{"compound": "ferroelectric orthorhombic hafnium oxide", "system": "Si_Hf-Y_Hf, charge state 0, total spin 1/2, approximate point group C1", "method": "DD-PBE0 on HSE06 geometries", "remark": "a lower, rearranged state exists; the electron may be partly the host's own", "total spin-up minus spin-down population of the Hf atoms [electrons]": -0.03, "total spin-up minus spin-down population of the O atoms [electrons]": 1.03, "total spin-up minus spin-down population of the Si atoms [electrons]": 0.00, "total spin-up minus spin-down population of the Y atoms [electrons]": 0.00}